## MgCd4Te5 (magnesium cadmium telluride) (space group I-4m2), point defect Fe_Mg
r²SCAN+rVV10 with HSE06 band edges results
zero-phonon energy for electron capture at a centre of charge +1: 1.36 eV
Franck–Condon relaxation energy on electron trapping by the +1 charge state: 0.15 eV
mean phonon energy of the q → q − 1 electron-capture transition with q = +1: 21 meV
lower bound on the electron–phonon coupling strength (Huang–Rhys S) for electron capture at defect charge +1: 7.0
classical barrier height Eb for radiationless electron capture at defect charge +1: 2.50 eV
vertical emission energy for radiative electron capture by the +1 state: 1.21 eV

## Y2Mo4O15 (yttrium molybdenum oxide) (space group P21/c), point defect Zr_Y
r²SCAN with HSE06 band edges results
remark: further charges may be stable
zero-phonon line for hole capture in charge state 0: 3.61 eV
dFC (hole capture, initial charge state 0): 0.99 eV
average phonon energy ⟨ħω⟩ for hole trapping at a defect of charge 0: 84 meV
lower-bound Huang-Rhys factor for capture of a hole by the defect with charge 0: 11.7
classical barrier ΔEb for non-radiative hole capture in the 0 charge state: 1.73 eV
emission peak energy for radiative hole capture in charge state 0: 2.62 eV